First-principles data

Compound & Symmetry & System & Theory & Result \\
\hline
Cu2PF & R-3m & - & DFT-PBEsol & D(E) averaged from about 0.2 eV below to about 0.2 eV above E_F 0.325 states/eV per atom; mean Fermi velocity ⟨v_F⟩ 5.807 10⁵ m/s \\
HgSnPb2Te4 & P4/mmm & ε_biax = +4.5% in the (110) plane & DFT-PBEsol & D(E) averaged from about 0.2 eV below to about 0.2 eV above E_F 0.341 states/eV per atom; E(ε) − E(0) 36.92 meV per atom; mean in-plane stress (negative in compression) 3.494 GPa \\
Pb2CdBa & Amm2 & - & DFT (LDA) & D(E) averaged from about 0.2 eV below to about 0.2 eV above E_F 0.420 states/eV per atom; mean Fermi velocity ⟨v_F⟩ 5.734 10⁵ m/s \\
GeGa2Te4 & - & sheet & DFT-PBEsol & D(E) averaged from about 0.2 eV below to about 0.2 eV above E_F 0.231 states/eV per atom \\
CdCuO2 & P4/mmm & - & DFT-PBE & D(E) averaged from about 0.2 eV below to about 0.2 eV above E_F 0.579 states/eV per atom; mean Fermi velocity ⟨v_F⟩ 3.523 10⁵ m/s \\
Co3Fe & Pmm2 & ε_biax = +0.5% in the (001) plane & DFT-PBEsol & D(E) averaged from about 0.2 eV below to about 0.2 eV above E_F 1.149 states/eV per atom; mean Fermi velocity ⟨v_F⟩ 2.171 10⁵ m/s; spin polarization ratio near the Fermi energy -47.87 %; largest atomic spin magnetic moment 2.352 Bohr magnetons; E(ε) − E(0) 0.386 meV per atom; mean in-plane stress (negative in compression) 1.578 GPa \\
Ge5SiC2 & R3m & ε_biax = -2% in the (0001) plane & AM05 & D(E) averaged from about 0.2 eV below to about 0.2 eV above E_F 0.139 states/eV per atom; E(ε) − E(0) 7.525 meV per atom; mean in-plane stress (negative in compression) -3.711 GPa \\
MoIrO5 & Amm2 & - & LAK & D(E) averaged from about 0.2 eV below to about 0.2 eV above E_F 0.245 states/eV per atom \\